Calculated properties

Na5B2P3O13 (P21)
functional: r2SCAN shifted to the HSE06 gap
threshold energy for direct absorption of 1 per micrometer: 7.91 eV
calculated offset of the absorption onset above the band gap: 0.77 eV
threshold energy for direct absorption of 10 per micrometer: 8.87 eV
α at 589 nm (direct transitions only): 0.00 per μm
maximum theoretical PV efficiency for a 0.5-micrometer-thick absorber (direct absorption only): 0.0 %

RaPbI4 (C2/m)
functional: r2SCAN+rVV10 shifted to the HSE06 gap
threshold energy for direct absorption of 1 per micrometer: 3.53 eV
calculated offset of the absorption onset above the band gap: 0.22 eV
threshold energy for direct absorption of 10 per micrometer: 4.04 eV
α at 589 nm (direct transitions only): 0.00 per μm
maximum theoretical PV efficiency for a 0.5-micrometer-thick absorber (direct absorption only): 1.0 %